Computed values

Formula & Space group & System & Method & Remark & Result \\
\hline
CdZnGe2Sb4 & I-4 & - & DFT-HSE06 & - & computed least direct gap 0.25 eV; computed band gap with spin-orbit coupling 0.00 eV \\
(111)-oriented ScGe$_2$ surface & Cmcm & - & DFT-r2SCAN & on (111), next to Ge and Sc & barrier to splitting adsorbed H2 in r2SCAN 0.89 eV; barrier to splitting gaseous H2 in r2SCAN 0.696 eV; energy of H2's fragments side by side in r2SCAN 0.19 eV; transition-state energy for splitting H2 in r2SCAN 0.70 eV \\
MgCdZn$_2$Te$_4$ & I$\bar{4}$2m & - & DFT-r2SCAN & - & volume 31.6 Å³/atom \\
Zr2TiN3 & Immm & dilute O solute & DFT-r2SCAN & - & heat of solution of O on N's site -4.62 eV; heat of solution of O on N's site at saturation 0.49 eV; change of volume by one atom of O on N's site 0.7 Å³ \\